DFT results

DD-RSH-CAM predicts that Ag2Ga2Se3Po in C2 has a theoretical maximum gap around the Fermi energy of 1.194 eV and a theoretical energy of the lowest unoccupied state relative to the highest occupied state of 1.194 eV.
BEEF-vdW gives a two-dimensional crystal of PtNb2Te6 in C2/m, No. 12 (1 layer) (remark: doubtful: it includes the strain energy of another functional's geometry) a formation enthalpy of -0.31 eV/atom.
DFT-LDA gives the (100) CaInO2Cl surface in C2/m, No. 12 (16.2 Å film) an E_vac − E_VBM of 6.56 eV.
hybrid DFT (HSE06) gives the (010) Au3In2Sn surface in P21/m, No. 11 (7.7 Å film) a work function Φ of 3.93 eV.